Computed values

Cs2CaCd2S4 (C2/m, no. 12) by PBEsol -> computed Eg 1.95 eV
Ga2S2Te (Cc, no. 9), (010) surface plane, thickness t = 13.9 Å by HSE06 -> surface energy γ 0.54 J/m^2
Mg2CuAl (P4mm, no. 99), calcium-on-magnesium substitution (Ca_Mg) (next to 1 Al, 4 Cu and 8 Mg), sublattice concentration 1/16 by AM05 -> mean density of states in a window of roughly ±0.4 eV centred on EF 0.354 states/eV per atom
rhombohedral lanthanum gallate, tungsten-on-gallium substitution (W_Ga), sublattice concentration 1/8 by HSE06 -> computed max. energy gap near EF 3.102 eV, computed highest occupied to lowest unoccupied eigenvalue gap 2.221 eV, net spin magnetic moment per cell 3 μB, maximum local spin moment 1.544 μB [lab value: undoped LaGaO3 (orthorhombic perovskite, Pnma): band gap 4.4 eV]
ScGa3Al3N7 (R3m, no. 160) by PBEsol -> VRH shear modulus G 164.3 GPa, E_VRH 401.4 GPa, C11 504.7 GPa, C12 129.2 GPa
SrPdTe (P-6m2, no. 187), (11-20) surface plane, thickness t = 4.6 Å by r2SCAN+SOC -> E_vac − E_VBM 4.02 eV
KSnFI2 (P2_1/m, no. 11), tellurium-on-iodine substitution (Te_I) (5-fold site), sublattice concentration 1/12 by r2SCAN+D3(BJ) -> net spin magnetic moment per cell 1 μB, maximum local spin moment 0.264 μB
Y4SiGeS2 (I-4m2), (100) surface, 14.1 Å film by HSE03 -> mean density of states in a window of roughly ±0.2 eV centred on EF 0.158 states/eV per atom
VW5Mo6 (Immm), (001) surface, 6.6 Å film by PBEsol -> work function Φ 4.88 eV
Hf2TiGe2 (C2/m, no. 12) by MACE-MPA-0 (machine-learned potential) -> formation energy -0.59 eV/atom
zinc metasilicate (ZnSiO3) (Pnma, no. 62) by PBEsol -> ε∞ (isotropic average) 4.071, mean long-wavelength refractive index 2.018 [lab value: ZnSiO3 (amorphous): refractive index 1.65 (at 589 nm)]
Hf2Fe3Sn (P63/mmc), (10-10) surface, 4.4 Å film by r2SCAN -> work function Φ 3.86 eV